[DFT-HSE06] TiCrCl₆, sheet: total magnetic moment per atom = 0.50 Bohr magnetons per atom
[DFT-HSE06] GdCu, (110) film, thickness ~12 Å, In replacing the outermost Cu atoms: total magnetic moment per atom = 3.82 Bohr magnetons per atom
[EV93] MnBiSe2Br, (001) film, about 13 Å thick (remark: not the ground state): total magnetic moment per atom = 1.00 Bohr magnetons per atom
[DFT-PBEsol] Fe₂CoB₂(101) surface (P4/mbm), 7.6 Å slab: total magnetic moment per atom = 0.86 Bohr magnetons per atom
[DFT-HSE06] FeCoZn, (110) film, thickness ~10 Å, Rh replacing the outermost Co atoms: total magnetic moment per atom = 1.44 Bohr magnetons per atom
[DFT-r2SCAN] CoPdNi₂(110) surface (P4/mmm), 3.6 Å slab: total magnetic moment per atom = 1.00 Bohr magnetons per atom
[vdW-DF] Rh₅CoAl₄(110) surface (P4/mmm), 8.3 Å slab: total magnetic moment per atom = 0.29 Bohr magnetons per atom
[DFT-HSE06] Fe4Zn3, (001) film, about 10 Å thick ({100} on the underlying cubic axes), with In for the outermost Zn: total magnetic moment per atom = 1.63 Bohr magnetons per atom
[DFT-PBEsol] Fe₆AlGaSi₄ (P6/mmm): total magnetic moment per atom = 0.67 Bohr magnetons per atom
[DFT-PBEsol] UPt₂Sn(112̄0) surface (P6₃/mmc), 8.3 Å slab: total magnetic moment per atom = 0.44 Bohr magnetons per atom
[DFT-PBEsol] CrFeSb₄(110) surface (P2/m), 11.1 Å slab: total magnetic moment per atom = 0.51 Bohr magnetons per atom
[DFT-PBEsol] HfFe2Ge (Fm-3m), (110) surface, 8.4 Å film: total magnetic moment per atom = 0.16 Bohr magnetons per atom